stannite-type Cu₂HgGeS₄ | r2SCAN | hole mass (in the ab plane) 0.84 m_e | hole mass (along c) 0.86 m_e
Bi4GeTe7 (P-3m1) | r²SCAN+rVV10 | hole mass (in the ab plane) 0.19 m_e | hole mass (along c) 2.0 m_e
C₃H₄KN₃O₄ (C2/m, no. 12) | r²SCAN+rVV10 | hole mass (at 9° from [101]) 18 m_e | hole mass (at 16° from [10−1]) 42 m_e
CaWON2 (Pmc21) | r2SCAN | hole mass (along b) 1.1 m_e | hole mass (along a) 1.1 m_e | hole mass (along c) 1.1 m_e
AgIn₄AlSe₈ (P4̄2m, no. 111) | r²SCAN+rVV10 | hole mass (in the ab plane) 0.89 m_e | hole mass (along c) 36 m_e
RbGaTe₂ (I4/mcm, no. 140) | r²SCAN+rVV10 | hole mass (in the ab plane) 0.69 m_e | hole mass (along c) 0.87 m_e
MgZrWO₆ (P4₂nm, no. 102) | r2SCAN | hole mass (in the ab plane) 1.9 m_e | hole mass (along c) 2.5 m_e
Fr₃RbNa₂Bi₂ (P3m1, no. 156) | r²SCAN+rVV10 | hole mass (in the ab plane) 3.0 m_e | hole mass (along c) 3.5 m_e
CaAuF₅ (P1̄, no. 2) | r2SCAN | hole mass (at 13° from [01−1]) 3.5 m_e | hole mass (at 8° from [1−1−1]) 9.8 m_e | hole mass (at 24° from the normal to the bc plane) 19 m_e
In₂S₅ (Cc, no. 9) | r²SCAN+rVV10 | hole mass (at 10° from the normal to the ab plane) 1.7 m_e | hole mass (at 10° from a) 2.1 m_e | hole mass (along b) 2.6 m_e
magnesium tungstate (MgWO₄) (C2/c, no. 15) | r²SCAN+rVV10 | hole mass (at 8° from a) 1.2 m_e | hole mass (at 8° from the normal to the ab plane) 2.2 m_e | hole mass (along b) 19 m_e
Tl₂PbSnF₆ (P1, no. 1) | r2SCAN | hole mass (at 14° from [1−11]) 1.7 m_e | hole mass (at 17° from [1−1−1]) 2.8 m_e | hole mass (at 15° from [11−1]) 3.0 m_e